{"compound": "Fe2ZrSn2", "space_group": "I4/mmm", "method": "r²SCAN", "magnetic moment per atom [μ_B/atom]": 1.10}